formula; space group; system; method; remark; result
Al4PNSb2; P-4m2; -; PET-OMat-S (machine-learned potential); -; minimum optical phonon frequency ω_min at the Γ point (imaginary modes negative) 62.70 cm⁻¹
LaW2Al4; I4/mmm; -; DFT-PBEsol; -; formation enthalpy -0.21 eV per atom
BaTiAs2; P63/mmc; +1.2% biaxial strain in the (0001) plane; DFT-HSE06; -; computed band gap E_g 0.00 eV
CaAl2La; Fm-3m; -; DFT-r2SCAN; -; bulk modulus K 46 GPa
GaAl6N3P4; R3m; -; PET-MAD-S 1.6 (machine-learned potential); -; volume 15.9 A^3/atom
YCuP; P-62m; -; MS-PBEl; doubtful: it includes the strain energy of another functional's geometry; formation enthalpy -0.81 eV per atom
GaAlNP; R3m; under biaxial strain of -1% in the (0001) plane; DFT-PBEsol; -; computed band gap E_g 0.00 eV
KVCl6; F-43m; -; DFT-HSE06; -; computed band gap E_g 1.98 eV
Cs2PdF6; Fm-3m; -; DFT-PBEsol; -; bulk modulus K 17 GPa
Sn4S2SeTe; P4mm; -; DFT-r2SCAN; -; volume 27.9 A^3/atom
Hg3NI3; Pm; -; DFT-r2SCAN; -; average N-site bond length (4 nearest neighbors) 2.192 Å
ordered Sr0.75Ca0.25H2; I4/mmm; -; HSE12s; -; effective mass of electrons 0.51 m_0
CuSiSbS; R3m; -; RPA@r2SCAN; -; formation enthalpy -0.27 eV per atom
TaNb2N3; P-62c; -; PET-OMat-S (machine-learned potential); -; formation enthalpy -1.12 eV per atom
V3P; Pm-3n; -; optB88-vdW; -; volume 12.4 A^3/atom
AlInGa2S4Se2; P1; uniaxial strain ε = +0.8% along [010]; DD-RSH-CAM; -; computed direct gap E_g,dir 2.239 eV
CuCo3Pt2; P2/m; -; EAM (force field); without LO-TO splitting; top zone-centre optical mode 268 cm⁻¹
Sn3CSi; R3m; -; DFT-HSE06; -; computed band gap E_g 0.00 eV
SrCuSi; P4/nmm; -; DFT-r2SCAN; -; "D_calc 4.583 g/cc; mean nearest-neighbor separation 2.684 Å; lattice parameter along the a axis 4.291 Å; unit-cell edge length c 7.053 Å; average Cu-site bond length (4 nearest neighbors) 2.466 Å"
MgLu3O; Pm-3m; under biaxial strain of +2% in the (111) plane; DFT-HSE06; without LO-TO splitting; top zone-centre optical mode 325 cm⁻¹
PbHgS2; Pmc21; lattice parameters set to CdHgS2 values; DFT (LDA); -; computed band gap E_g 0.60 eV
ScAlPAs; P3m1; -; DFT-PBEsol; -; "elastic modulus C13 57.09 GPa; elastic modulus C33 91.77 GPa; elastic modulus C44 8.16 GPa; Poisson's ratio (Voigt–Reuss–Hill average) 0.405; polycrystalline longitudinal sound velocity 5.297 km s⁻¹; transverse sound velocity v_t of the polycrystalline aggregate 2.118 km s⁻¹"
Cs2K2AuCl3; P4/mmm; -; N12-SX; -; volume 39.9 A^3/atom
NiPt3Cu8; P-3m1; -; DFT-r2SCAN; -; mean density of states in a window of roughly ±0.4 eV centred on E_F 0.412 states/eV per atom